DFT results

Crystal, Case, Theory, Remark, Result
EtNH2 adsorbed on α-cristobalite SiO2(101) with 4.9 single silanols per nm², molecularly adsorbed at 0.61 per nm², RPBE-D3//r2SCAN+rVV10, the same calculation in r2SCAN+rVV10 missed its lab check, binding energy to the surface (negative if bound) -0.87 eV
"HfCp(NMe2)3 adsorbed on fluorinated monoclinic HfO2(-111), with 18.3 F per nm²", "coverage 0.76 per nm², intact", ωB97M-V//r2SCAN+rVV10, "not checked against measurements; the surface is metastable, as it has a lower form; a bond of the surface opens", binding energy to the surface (negative if bound) -1.85 eV
"Ti(OMe)4 adsorbed on Si(100)-(2×1), with one OH and one H on each dimer, and every OH on the same side of the row", molecularly adsorbed at 0.85 per nm², ωB97M-V//r2SCAN+rVV10, "not checked against measurements; counts from the monomer, though the vapour can be largely dimers; at best metastable, as a reacted form is lower in r2SCAN+rVV10", binding energy to the surface (negative if bound) -1.08 eV
"ZnMe2 adsorbed on fluorinated α-Al2O3(0001), with 15.3 bridging F per nm²", "coverage 0.73 per nm², intact", rev-vdW-DF2//r2SCAN+rVV10, not checked against measurements, binding energy to the surface (negative if bound) -0.23 eV
adsorbed HF on Ru(0001) with preadsorbed CO at 3.9 per nm², cell cross-section 1.02 nm^2, r2SCAN+rVV10//rev-vdW-DF2, the same calculation in rev-vdW-DF2 missed its lab check on clean surfaces, ΔE_ads (negative for stable adsorption) -0.55 eV
Mo(C6H6)2/Mo(110), -, rev-vdW-DF2, this method missed its lab check, "ΔE_ads (negative for stable adsorption) -2.03 eV; formation energy relative to Mo(s), CH4(g) and H2(g) 12.19 eV"